| compound | space group | system | functional | result |
|---|---|---|---|---|
| YSc2N3 | P-3m1, No. 164 | -2% uniaxial deformation along [0001] | PET-OMat-S+D3(BJ) (machine-learned potential) | energy relative to the unstrained structure 5.489 meV per atom; uniaxial stress (+ tensile, − compressive) -7.052 GPa |
| WMn3Co4P4 | Pm, No. 6 | (100) biaxial strain, ε = +2.25% | DFT-r2SCAN | net magnetic moment μ 0.92 μB/atom |